Calculated properties

Compound, Functional, Electron barrier [eV]
Os(0001) deposited on Y2SiO5(001), r²SCAN+rVV10 with HSE06 band edges, 3.51